Computed values

We ran PBE+D3(BJ) on Cl substituting for S (next to 3 Cd and 1 Hg) in Cd2HgS2Te (P3m1) (1 in 8) and found that its computed gap between filled and empty levels is 0.000 eV.